An O atom (bonded to 1 In, 1 Ga and 1 Zn at 1.86 to 2.15 Å) in a-InGaZnO₄ at a low density of 5.24 g/cm³ (pristine structure from quench run 7) was studied in LAK on r2SCAN geometries (remark: such values missed their lab check; a learned potential made the glass), where its ¹⁷O quadrupole coupling constant (C_Q) equals 3.11 MHz.
Within LAK on r2SCAN geometries, an O atom (bonded to 4 In; 3.71 Å from the defect) at an O vacancy (charge +2; the missing O was bonded to 4 In; nearest metals In at 2.2 Å, In at 2.4 Å, In at 2.4 Å, In at 2.7 Å and In at 4.0 Å) in am-In₂O₃ (remark: such values missed their lab check; a learned potential made the glass) is found to have a ¹⁷O quadrupole coupling constant (C_Q) of -1.57 MHz.
An O atom (bonded to 2 Ga and 2 Zn; 3.84 Å from the defect) at interstitial H (charge +1; as a hydroxyl; nearest metals Ga at 2.2 Å, Zn at 2.4 Å, Zn at 2.5 Å, Zn at 2.6 Å and Ga at 2.7 Å) in amorphous oxide of Ga and Zn in the atomic ratio 1:1 was studied in LAK on r2SCAN geometries (remark: such values missed their lab check; a learned potential made the glass), where its ¹⁷O quadrupole coupling constant (C_Q) equals 2.08 MHz.
An O atom (bonded to 3 Ga; 3.67 Å from the defect) at an O vacancy (charge +2; the missing O was bonded to 3 Ga; nearest metals Ga at 1.9 Å, Ga at 2.0 Å, Ga at 2.1 Å, Ga at 2.7 Å and Ga at 2.9 Å) in am-Ga₂O₃ was studied in HSE06 on r2SCAN geometries (remark: such values missed their lab check; a learned potential made the glass), where its ¹⁷O quadrupole coupling constant (C_Q) equals 5.66 MHz.